DFT (LDA) predicts that PtS4Sn [#12] (remark: doubtful: it includes the strain energy of another functional's geometry) has an energy of formation of -0.54 eV/atom.

Experimentally, AlN (P63mc) has a formation enthalpy of -318.6 kJ/mol (298 K). DFT (LDA) predicts that wurtzite AlN [#186] has an energy of formation of -1.79 eV/atom.

DFT-PBE gives Al3PAs2 [P3m1] an energy of formation of -0.53 eV/atom.

DFT-r2SCAN gives CGe2Si2Sn [#8] an energy of formation of 0.35 eV/atom.

DFT-PBEsol gives ZrTi3Re8 [P3m1] an energy of formation of -0.22 eV/atom.

DFT-PBE gives Ag3KSe2 [#12] an energy of formation of -0.42 eV/atom.

DFT (LDA) gives AgAuSSe [#160] an energy of formation of 0.11 eV/atom.

DFT-PBEsol gives AlN3Zr2 [#139] an energy of formation of -1.61 eV/atom.